Calculated properties

formula, space group, case, method, remark, result
hexagonal RbZnP(11-20) surface, No. 187, 12.2 Å thin film, HISS+SOC, -, calculated smallest direct gap 2.173 eV
tetragonal YSc4(110) surface, No. 87, 5.2 Å thin film, TM, -, calculated band gap 0.0 eV
trigonal Ag2Cu5Al5, No. 156, "substitutional Au impurity at the Ag site (next to 9 Ag and 3 Cu), 1 out of 8", r²SCAN, -, lattice constant a 2.787 Å; lattice constant c 25.34 Å; mean distance from the doped site to its 12 nearest neighbours 2.813 Å; change in volume per atom 0.100 %
triclinic BaSr2CrF8, No. 2, "neutral Sr-site vacancy, 36-atom supercell", r²SCAN+rVV10, -, net spin moment of the cell 10 μB; largest spin moment on one atom 3.241 μB
trigonal Fe9AlGa2, No. 164, -, r²SCAN+rVV10, -, density of states within about 0.4 eV of the Fermi level 0.441 states/eV per atom; spin polarisation near the Fermi level -46.14 %; largest spin moment on one atom 2.572 μB; energy of mixing from Fe3Ga and Fe3Al in the Pm-3m structure 1.477 meV/atom
tetragonal Fe8Pt(100) surface, No. 139, 12.8 Å thin film, vdW-DF2, -, density of states within about 0.2 eV of the Fermi level 1.267 states/eV per atom; spin polarisation near the Fermi level -4.48 %; largest spin moment on one atom 2.744 μB
CoNiInSb, P21, "(100) surface, 4.9 Å film", r²SCAN, -, mean distance to the nearest neighbour 2.460 Å; distance between the film's outermost nuclei 4.361 Å; shortest distance between two atoms 2.343 Å
cubic Ba4ScNb3O12, No. 229, "neutral Nb-site vacancy, 40-atom cell, μi = μi(pure element)", r²SCAN, -, formation energy 6.1 eV
spinel GeCu2O4, -, "substitutional Co impurity at the Cu site, 1 out of 8", PBEsol+DMFT, not the ground state, largest lasting moment of a d shell in the paramagnet 2.869 μB; largest instantaneous moment of a d shell 2.893 μB
PtS, P42/mmc, "Mo substituting for Pt, 25% Mo", HSE, "doubtful: the cells may differ in a second way, such as a distortion that only some of them made, so their differences needn't come from the stated change", calculated gap between filled and empty levels 0.000 eV
triclinic InGa2AlN2P2, No. 1, -, MACE-MPA-0 (machine-learned potential), -, volume 17 Å³ per atom
orthorhombic GaAl4PAs4(100) surface, No. 44, 4.0 Å thin film, r²SCAN, -, calculated band gap 2.4 eV
cubic Ag3VTe4, No. 215, -, r²SCAN, -, lattice constant a 6.409 Å
orthorhombic ScInMnSe3(110) surface, No. 63, 7.4 Å thin film, GGA-PBEsol, not the ground state, mean distance to the nearest neighbour 2.528 Å; distance between the film's outermost nuclei 6.788 Å; shortest distance between two atoms 2.367 Å
monoclinic Ca2GaGeAs, No. 11, -, GGA-PBEsol, -, lowest optical phonon at the zone centre (negative if imaginary) 43.07 cm⁻¹
monoclinic Y2CuAl3, No. 8, -, MACE-MPA-0 (machine-learned potential), -, volume 20 Å³ per atom